At the r2SCAN meta-GGA level, an O atom (bonded to 3 In and 1 Zn; 2.46 Å from the defect) at an O vacancy holding one H (charge -1; as H on metal; the missing O was bonded to 1 In, 1 Ga and 2 Zn; nearest metals Zn at 1.7 Å, Zn at 1.8 Å, Ga at 1.8 Å, In at 2.6 Å and Zn at 3.3 Å) in a-InGaZnO4 (cooling rate 270 K/ps) (remark: not checked against measurements; a learned potential made the glass; it may ionize in a larger cell; metals trap two of the electrons, and in HSE06 such forms are almost never as stable as charge +1; without the cell's charged background, about 0.2 eV higher per unit of positive charge; with the core hole its sign may differ) shows an initial-state O 1s binding-energy shift (relative to its element's mean in the defect-free film) of 0.40 eV and an initial-state O 1s binding-energy shift (relative to the same atom without the defect) of 0.18 eV.